Relaxed structures from a DFT study of these cases:
- the reaction La(CF3COO)* + Cl* + CF3COOH(g) → La(CF3COO)2* + HCl(g) at a top La atom (originally bonded to 8 Cl) on LaCl3(10-10)
- the reaction La(CF3COO)2* + Cl* → La vacancy + LaCl(CF3COO)2(g) at a top La atom (originally bonded to 8 Cl) on LaCl3(10-10)
- the reaction La* + 3 Cl* → La vacancy + LaCl3(g) at a top La atom (originally bonded to 8 Cl) on LaCl3(10-10)
- the reaction La* + 3 Cl* + 2 CF3COOH(g) → La vacancy + LaCl(CF3COO)2(g) + 2 HCl(g) at a top La atom (originally bonded to 8 Cl) on LaCl3(10-10)
- the etch reaction LaCl3(s) + 2 CF3COOH(g) → LaCl(CF3COO)2(g) + 2 HCl(g) of bulk LaCl3 (P63/m)
- a top La atom (originally bonded to 8 Cl) carrying 1 CF3COO (the surface has 1 Cl fewer) on LaCl3(10-10)
- a top La atom (originally bonded to 8 Cl) carrying 2 CF3COO (the surface has 2 Cl fewer) on LaCl3(10-10)

They can include metastable forms and reference structures, such as a clean host or a free molecule. Learned potentials proposed many of the starting structures, and made any amorphous part.

A slab (4 C, 70 Cl, 6 F, 24 La and 4 O atoms), relaxed in r2SCAN+rVV10 with the first 24 atoms held:
108
Lattice="14.9225 0 0 7.4612 13.1115 0 0 0 32.5" pbc="T T F"
Cl 4.605 1.092 6.001
Cl 12.065 1.092 6
Cl 4.604 5.463 6
Cl 12.065 5.463 6
Cl 12.065 9.834 6
Cl 19.526 9.833 6.001
Cl 1.692 1.092 7.381
Cl 9.152 1.092 7.381
Cl 9.153 5.463 7.381
Cl 16.614 5.463 7.381
Cl 9.153 9.833 7.381
Cl 16.614 9.833 7.381
La 3.735 3.277 7.649
La 11.196 3.277 7.649
La 11.196 7.648 7.649
La 18.657 7.647 7.649
La 11.196 12.018 7.649
La 18.657 12.018 7.649
Cl 6.613 3.278 7.957
Cl 14.074 3.277 7.956
Cl 6.613 7.648 7.957
Cl 14.074 7.648 7.956
Cl 14.074 12.018 7.957
Cl 21.535 12.018 7.956
Cl 4.501 1.091 9.485
Cl 11.955 1.093 9.481
Cl 4.498 5.459 9.486
Cl 11.956 5.466 9.483
Cl 11.961 9.836 9.485
Cl 19.418 9.83 9.482
La 7.434 1.089 9.773
La 14.884 1.092 9.767
La 7.428 5.462 9.769
La 14.886 5.463 9.766
La 7.425 9.834 9.768
La 14.893 9.835 9.773
Cl 1.932 3.274 9.969
Cl 9.399 3.276 9.974
Cl 16.858 7.648 9.973
Cl 9.395 7.65 9.971
Cl 9.392 12.02 9.97
Cl 16.862 12.017 9.971
Cl 6.3 3.266 11.387
Cl 13.731 3.283 11.374
Cl 6.283 7.641 11.382
Cl 13.75 7.657 11.384
Cl 13.76 12.021 11.388
Cl 21.188 12.017 11.376
Cl 1.137 1.089 12.466
Cl 8.655 1.074 12.494
Cl 16.076 5.448 12.459
Cl 8.628 5.472 12.472
Cl 8.607 9.85 12.466
Cl 16.108 9.841 12.489
Cl 12.952 1.104 13.844
Cl 5.531 1.087 13.887
Cl 5.54 5.435 13.881
Cl 12.981 5.484 13.88
Cl 20.422 9.809 13.855
Cl 12.987 9.852 13.875
La 7.502 3.273 14.091
La 14.92 3.281 14.076
La 7.491 7.647 14.08
La 14.942 7.645 14.086
La 7.43 12.023 14.092
La 14.947 12.014 14.107
Cl 2.937 3.244 14.339
Cl 10.415 3.354 14.345
Cl 17.874 7.562 14.329
Cl 10.401 7.694 14.343
Cl 10.385 12.046 14.342
Cl 17.831 11.996 14.549
Cl 0.786 1.089 15.891
Cl 8.3 1.118 15.934
Cl 8.321 5.445 15.946
Cl 15.74 5.435 15.883
Cl 15.768 9.793 15.926
Cl 8.246 9.875 15.876
La 3.693 1.084 16.19
La 11.185 1.207 16.164
La 3.709 5.387 16.186
La 11.19 5.568 16.233
La 18.666 9.658 16.19
La 11.152 9.887 16.179
Cl 5.753 3.254 16.483
Cl 13.19 3.314 16.518
Cl 5.785 7.577 16.473
Cl 13.207 7.691 16.474
Cl 13.222 12.031 16.49
Cl 20.552 12.014 16.505
O 10.363 3.119 17.504
Cl 2.812 3.23 17.841
Cl 17.766 7.472 17.844
Cl 10.232 7.839 17.804
Cl 10.277 12.054 17.841
O 10.561 0.021 18.132
O 18.033 10.899 18.095
C 10.569 3.771 18.569
O 11.043 4.918 18.603
C 17.981 12.006 18.669
F 9.054 2.434 19.804
C 10.222 3.07 19.901
F 11.183 2.166 20.166
C 17.886 11.991 20.216
F 16.923 12.814 20.635
F 17.637 10.772 20.681
F 19.056 12.41 20.722
F 10.163 3.93 20.909

A slab (4 C, 70 Cl, 6 F, 24 La and 4 O atoms), relaxed in r2SCAN+rVV10 with the first 24 atoms held:
108
Lattice="14.9225 0 0 7.4612 13.1115 0 0 0 32.5" pbc="T T F"
Cl 4.605 1.092 6.001
Cl 12.065 1.092 6
Cl 4.604 5.463 6
Cl 12.065 5.463 6
Cl 12.065 9.834 6
Cl 19.526 9.833 6.001
Cl 1.692 1.092 7.381
Cl 9.152 1.092 7.381
Cl 9.153 5.463 7.381
Cl 16.614 5.463 7.381
Cl 9.153 9.833 7.381
Cl 16.614 9.833 7.381
La 3.735 3.277 7.649
La 11.196 3.277 7.649
La 11.196 7.648 7.649
La 18.657 7.647 7.649
La 11.196 12.018 7.649
La 18.657 12.018 7.649
Cl 6.613 3.278 7.957
Cl 14.074 3.277 7.956
Cl 6.613 7.648 7.957
Cl 14.074 7.648 7.956
Cl 14.074 12.018 7.957
Cl 21.535 12.018 7.956
Cl 4.501 1.093 9.485
Cl 11.955 1.092 9.48
Cl 4.5 5.459 9.484
Cl 11.957 5.466 9.482
Cl 11.959 9.837 9.486
Cl 19.418 9.829 9.484
La 7.435 1.096 9.774
La 14.883 1.095 9.766
La 7.433 5.459 9.775
La 14.886 5.462 9.77
La 7.424 9.831 9.764
La 14.891 9.834 9.769
Cl 1.931 3.277 9.969
Cl 9.402 3.279 9.97
Cl 9.397 7.646 9.972
Cl 16.856 7.644 9.971
Cl 9.39 12.022 9.97
Cl 16.861 12.019 9.973
Cl 6.302 3.274 11.39
Cl 13.726 3.281 11.378
Cl 6.289 7.633 11.383
Cl 13.745 7.653 11.383
Cl 13.763 12.029 11.384
Cl 21.185 12.017 11.374
Cl 1.134 1.107 12.465
Cl 8.662 1.109 12.491
Cl 16.066 5.444 12.471
Cl 8.648 5.45 12.492
Cl 8.613 9.842 12.453
Cl 16.099 9.823 12.472
Cl 5.534 1.099 13.883
Cl 12.946 1.101 13.865
Cl 5.528 5.438 13.883
Cl 12.962 5.48 13.869
Cl 20.433 9.799 13.877
Cl 13.001 9.859 13.872
La 7.494 3.275 14.112
La 14.888 3.275 14.103
La 7.478 7.647 14.087
La 14.951 7.648 14.08
La 7.461 12.018 14.056
La 14.969 12.021 14.084
Cl 2.927 3.259 14.347
Cl 17.861 7.594 14.349
Cl 10.414 7.727 14.328
Cl 10.398 12.059 14.327
Cl 17.883 11.957 14.38
Cl 10.372 3.301 14.571
Cl 8.303 1.035 15.923
Cl 0.791 1.104 15.889
Cl 15.708 5.421 15.888
Cl 8.306 5.504 15.933
Cl 15.776 9.845 15.937
Cl 8.283 9.858 15.867
La 11.202 0.997 16.218
La 3.695 1.103 16.185
La 3.694 5.412 16.188
La 11.204 5.649 16.206
La 18.641 9.724 16.235
La 11.168 9.915 16.175
Cl 5.768 3.261 16.494
Cl 5.744 7.603 16.481
Cl 13.245 7.724 16.474
Cl 13.21 12.039 16.474
Cl 20.698 11.976 16.454
Cl 13.074 3.288 16.562
O 17.923 12.091 17.532
Cl 2.824 3.246 17.847
Cl 17.689 7.479 17.814
Cl 10.304 7.849 17.846
Cl 10.269 12.071 17.833
O 10.281 2.293 17.985
O 10.518 4.507 18.163
C 18.522 11.586 18.531
C 10.211 3.378 18.595
O 18.831 10.392 18.632
F 12.14 0.502 19.024
C 18.939 12.582 19.635
C 9.72 3.299 20.063
F 8.709 2.435 20.178
F 17.872 13.093 20.243
F 9.323 4.483 20.515
F 19.748 12.053 20.53
F 10.735 2.868 20.83

A slab (4 C, 70 Cl, 6 F, 24 La and 4 O atoms), relaxed in r2SCAN+rVV10 with the first 24 atoms held:
108
Lattice="14.9225 0 0 7.4612 13.1115 0 0 0 32.5" pbc="T T F"
Cl 4.605 1.092 6.001
Cl 12.065 1.092 6
Cl 4.604 5.463 6
Cl 12.065 5.463 6
Cl 12.065 9.834 6
Cl 19.526 9.833 6.001
Cl 1.692 1.092 7.381
Cl 9.152 1.092 7.381
Cl 9.153 5.463 7.381
Cl 16.614 5.463 7.381
Cl 9.153 9.833 7.381
Cl 16.614 9.833 7.381
La 3.735 3.277 7.649
La 11.196 3.277 7.649
La 11.196 7.648 7.649
La 18.657 7.647 7.649
La 11.196 12.018 7.649
La 18.657 12.018 7.649
Cl 6.613 3.278 7.957
Cl 14.074 3.277 7.956
Cl 6.613 7.648 7.957
Cl 14.074 7.648 7.956
Cl 14.074 12.018 7.957
Cl 21.535 12.018 7.956
Cl 4.502 1.09 9.484
Cl 11.955 1.093 9.481
Cl 4.501 5.459 9.487
Cl 11.955 5.467 9.481
Cl 11.959 9.839 9.485
Cl 19.418 9.827 9.483
La 7.439 1.093 9.772
La 14.881 1.092 9.768
La 7.431 5.461 9.776
La 14.886 5.461 9.763
La 7.422 9.834 9.772
La 14.892 9.836 9.765
Cl 1.93 3.272 9.97
Cl 9.404 3.282 9.968
Cl 16.857 7.642 9.968
Cl 9.392 7.653 9.979
Cl 9.387 12.021 9.975
Cl 16.866 12.017 9.969
Cl 6.311 3.265 11.383
Cl 13.726 3.284 11.373
Cl 6.28 7.644 11.398
Cl 13.742 7.654 11.368
Cl 13.775 12.029 11.384
Cl 21.173 12.012 11.384
Cl 1.12 1.097 12.472
Cl 8.682 1.099 12.484
Cl 16.068 5.442 12.461
Cl 8.648 5.456 12.49
Cl 16.107 9.817 12.458
Cl 8.576 9.862 12.481
Cl 12.94 1.112 13.828
Cl 12.952 5.495 13.843
Cl 12.988 9.865 13.85
Cl 5.546 1.088 13.875
Cl 5.528 5.407 13.858
Cl 20.431 9.818 13.961
La 7.51 3.262 14.103
La 14.885 3.29 14.093
La 7.465 7.638 14.099
La 14.938 7.649 14.059
La 7.415 12.044 14.092
La 14.995 12.013 14.087
Cl 2.923 3.241 14.338
Cl 17.868 7.566 14.338
Cl 10.386 7.745 14.329
Cl 10.377 12.066 14.334
Cl 17.916 11.922 14.386
Cl 10.389 3.297 14.566
Cl 0.781 1.1 15.898
Cl 8.331 1.055 15.908
Cl 15.718 5.436 15.882
Cl 8.312 5.485 15.921
Cl 15.741 9.792 15.89
Cl 8.255 9.919 15.897
La 11.257 0.977 16.196
La 3.714 1.091 16.175
La 3.7 5.379 16.171
La 11.2 5.644 16.194
La 11.173 9.918 16.164
O 20.668 12.284 16.237
La 18.622 9.637 16.259
Cl 5.769 3.249 16.486
Cl 13.105 3.33 16.51
Cl 5.741 7.486 16.466
Cl 13.228 7.717 16.46
Cl 13.23 12.033 16.455
C 20.732 11.672 17.355
O 20.575 10.463 17.536
Cl 2.824 3.23 17.841
Cl 10.285 7.851 17.828
Cl 17.82 11.905 17.807
Cl 10.328 12.068 17.849
Cl 17.713 7.486 17.864
O 10.441 2.232 18.029
O 10.522 4.463 18.13
F 12.938 0.67 18.394
C 10.273 3.332 18.594
C 21.018 12.569 18.587
F 7.395 12.805 18.706
F 20.56 12.056 19.709
F 8.368 2.886 19.897
C 9.651 3.263 20.011
F 9.692 4.438 20.63
F 10.291 2.36 20.758

A slab (4 C, 70 Cl, 6 F, 24 La and 4 O atoms), relaxed in r2SCAN+rVV10 with the first 24 atoms held:
108
Lattice="14.9225 0 0 7.4612 13.1115 0 0 0 32.5" pbc="T T F"
Cl 4.605 1.092 6.001
Cl 12.065 1.092 6
Cl 4.604 5.463 6
Cl 12.065 5.463 6
Cl 12.065 9.834 6
Cl 19.526 9.833 6.001
Cl 1.692 1.092 7.381
Cl 9.152 1.092 7.381
Cl 9.153 5.463 7.381
Cl 16.614 5.463 7.381
Cl 9.153 9.833 7.381
Cl 16.614 9.833 7.381
La 3.735 3.277 7.649
La 11.196 3.277 7.649
La 11.196 7.648 7.649
La 18.657 7.647 7.649
La 11.196 12.018 7.649
La 18.657 12.018 7.649
Cl 6.613 3.278 7.957
Cl 14.074 3.277 7.956
Cl 6.613 7.648 7.957
Cl 14.074 7.648 7.956
Cl 14.074 12.018 7.957
Cl 21.535 12.018 7.956
Cl 4.503 1.098 9.484
Cl 11.954 1.09 9.477
Cl 4.504 5.456 9.486
Cl 11.955 5.464 9.481
Cl 11.954 9.841 9.483
Cl 19.42 9.827 9.491
La 7.439 1.101 9.773
La 14.879 1.094 9.779
La 7.441 5.454 9.777
La 14.881 5.454 9.763
La 7.423 9.836 9.774
La 14.888 9.837 9.751
Cl 1.925 3.271 9.974
Cl 9.41 3.276 9.967
Cl 9.398 7.649 9.976
Cl 16.853 7.637 9.965
Cl 9.386 12.031 9.98
Cl 16.862 12.023 9.968
Cl 6.325 3.275 11.398
Cl 13.7 3.267 11.391
Cl 6.308 7.617 11.386
Cl 13.734 7.658 11.35
Cl 13.756 12.042 11.365
Cl 21.175 12.035 11.399
Cl 16.092 9.826 12.428
Cl 1.084 1.125 12.508
Cl 8.678 1.103 12.499
Cl 8.695 5.422 12.506
Cl 16.051 5.431 12.459
Cl 8.606 9.86 12.464
Cl 12.931 5.517 13.8
Cl 20.445 9.778 13.85
Cl 12.958 9.876 13.813
Cl 5.519 1.113 13.873
Cl 5.562 5.421 13.884
Cl 12.928 1.103 14.037
La 14.94 7.662 14.023
La 7.543 3.26 14.134
La 14.835 3.313 14.125
La 7.509 7.632 14.082
La 7.428 12.027 14.105
La 14.932 12.007 14.057
Cl 17.879 7.574 14.302
Cl 10.425 7.731 14.327
Cl 10.358 12.088 14.342
Cl 2.903 3.276 14.36
Cl 17.872 11.904 14.356
Cl 10.426 3.207 14.763
Cl 15.753 9.793 15.834
Cl 8.229 0.98 15.917
Cl 0.759 1.169 15.947
Cl 8.353 5.506 15.937
Cl 15.734 5.478 15.878
Cl 8.29 9.838 15.875
La 3.691 1.117 16.183
O 13.221 3.744 16.232
La 3.719 5.418 16.173
La 11.288 5.665 16.202
La 18.636 9.683 16.166
La 11.164 9.92 16.162
La 11.098 0.752 16.375
Cl 13.259 7.785 16.417
Cl 5.776 3.268 16.477
Cl 5.765 7.591 16.469
Cl 20.667 11.83 16.518
Cl 13.188 12.016 16.455
C 13.177 3.133 17.341
O 12.896 1.944 17.526
Cl 17.741 7.544 17.831
Cl 10.258 12.084 17.826
Cl 2.871 3.277 17.86
O 10.666 4.194 17.926
Cl 10.352 7.818 17.856
Cl 17.706 11.666 17.939
O 10.072 2.056 18.156
F 13.158 5.282 18.371
C 10.027 3.256 18.466
C 13.528 3.987 18.589
F 14.839 3.976 18.797
F 7.802 3.46 19.199
C 9.065 3.63 19.62
F 12.911 3.563 19.681
F 9.216 4.896 19.999
F 9.27 2.838 20.673

A molecule (4 C, 1 Cl, 6 F, 1 La and 4 O atoms), relaxed in r2SCAN+rVV10:
16
pbc="F F F"
La 1.097 -0.21 -0.813
Cl 3.144 -0.588 -2.332
O -0.813 -1.695 -1.217
C -1.432 -0.771 -1.805
C -2.831 -1.059 -2.398
F -3.723 -0.201 -1.892
F -2.793 -0.896 -3.726
F -3.232 -2.298 -2.132
O -0.978 0.395 -1.951
O 1.318 1.592 0.835
C 1.492 0.756 1.759
C 1.755 1.264 3.195
F 1.643 2.585 3.278
F 2.992 0.914 3.57
F 0.884 0.705 4.043
O 1.477 -0.493 1.586
